Calculated properties

Crystal	Case	Functional	Remark	Average calcium Born charge along a [e]	Mean Ca BEC along b [e]	Average Born effective charge of Ca along the c axis [e]	Average titanium Born charge along a [e]	Mean Ti BEC along b [e]	Average Born effective charge of Ti along the c axis [e]
(001) superlattice composed of the perovskites CaTiO₃ and CaZrO₃	P21 structure at zero stress, 1 + 1 cation planes per period, a ≤ b (pseudocubic)	PBEsol on r²SCAN+rVV10 geometries	not checked against measurements	2.39	2.46	2.43	6.10	6.04	5.94